Computed values

gaseous Nb(SiCl3)F4 by ωB97X-D3(BJ) -> dipole moment 0.83 D
gaseous Ru(C2H5)Cp(CO)2 by ωB97X-D3(BJ) -> dipole moment 2.94 D
gaseous Y(NH2)2, name: diamidoyttrium by ωB97M-V without VV10//ωB97X-D3(BJ) -> dipole moment 0.14 D
gaseous CoI2 by PBE0-D3(BJ) (remark: spin-orbit coupling is treated only roughly) -> dipole moment 0.00 D, highest occupied molecular orbital (HOMO) energy -7.90 eV, calculated H-L gap 4.06 eV, zero-point vibrational energy 3.6 kJ mol⁻¹, standard molar entropy at 298 K 321 J/(mol K), ω of the strongest IR band (harmonic) 350 cm-1